Computed values

At the DFT (LDA) level, O$_{8}$Si$_{3}$Sn [R3m] (external pressure of 2.5 GPa) shows an atomic volume of 19 Å^3/atom.

At the DFT (PBE) level, Ba$_{2}$O$_{9}$SnSrZr$_{2}$ [P3m1] ((0001) biaxial strain, ε = +1%) shows a unit cell dimension a of 5.996 Å, a c of 7.212 Å, a density of 5.971 g cm⁻³, an avg. NN distance r$_{NN}$ of 2.269 Å, a distance from strontium to the closest atom in its first coordination shell of 2.905 Å and a maximum first-shell bond length around strontium of 2.998 Å.

At the PET-OMat-S (machine-learned potential) level, Cr$_{3}$P [I$\bar{4}$2m] (remark: without LO-TO splitting) shows a highest optical phonon frequency at Γ of 481 1/cm.

At the DFT (PBE) level, MoO$_{3}$ [Pm$\bar{3}$m] (with the lattice vectors of OsO$_{3}$) (remark: doubtful) shows a bulk modulus B$_{0}$ of 244 GPa.

At the DFT (PBE) level, AgCuAl6 [P4/mmm] (+1.6% biaxial strain in the (001) plane) shows a calculated band gap of 0.0 eV.

According to DFT (PBE), CoFeNi$_{2}$ [I$\bar{4}$m2] has an atomic volume of 11 Å^3/atom.

At the SevenNet-0 (machine-learned potential) level, Mn$_{2}$PdPt [Pmmm] (remark: not the ground state) shows an atomic volume of 15 Å^3/atom.

According to Stillinger-Weber (force field), HgCdSe2 [P63mc] has an elastic stiffness c44 of 22.25 GPa, a Poisson's ratio (Hill) of 0.297, an aggregate compressional wave velocity V$_{P}$ of 3.492 km/s, a transverse elastic wave velocity in the polycrystal of 1.875 km/s and a Debye characteristic temperature from elastic data of 205.5 K.

According to DFT (PBEsol), Li$_{2}$Se$_{7}$SrTa$_{2}$ [I4/mmm] has an atomic volume of 22 Å^3/atom.

At the DFT (LDA) level, TiTaSi4 [Amm2] shows a density of states within about 0.2 eV of the Fermi energy of 0.422 states/eV per atom.

At the PET-OMAD-S (machine-learned potential) level, Cu$_{4}$HfS$_{4}$ [I$\bar{4}$2m] shows an atomic volume of 18 Å^3/atom.

At the PBE+D3(BJ) level, MoS$_{8}$TaW$_{2}$ [Pmm2] (uniaxial strain ε = +2.4% along [100]) shows a unit cell dimension a of 3.269 Å, a b of 11.95 Å, a c of 5.504 Å, a density of 6.957 g cm⁻³, an avg. NN distance r$_{NN}$ of 2.412 Å and a distance from tungsten to the closest atom in its first coordination shell of 2.400 Å.

According to DFT (PBE), Cu2ClBr [P3m1] has an E$_{form}$ of -0.4 eV per atom.

According to DFT (PBE), SiSn [Imm2] has a density of 4.156 g cm⁻³, an avg. NN distance r$_{NN}$ of 2.502 Å, a unit cell dimension a of 4.285 Å, a b of 7.415 Å, a c of 7.384 Å and an average of the 4 shortest interatomic distances from the Sn site of 2.692 Å.

Experiment gives Pt (Fm-3m) a Debye temperature of 240 K (calorimetric, low-temperature limit). At the DFT (PBEsol) level, Pt [Fm-3m] shows a Debye characteristic temperature from elastic data of 240.0 K.

At the DFT (PBEsol) level, Al$_{2}$BN$_{3}$ [I$\bar{4}$m2] shows a lowest zone-center optical phonon frequency (negative if imaginary) of 260.8 1/cm.